DFT results

crystal; case; method; remark; segregation energy at the preferred site with respect to the substitutional position in bulk Mo (negative = exothermic) [eV]
La segregant at the Σ3 (112)[1-10] STGB in bcc Mo; one solute per 0.73 nm² of boundary area; PBEsol; the same calculation in r2SCAN missed its lab check; -0.43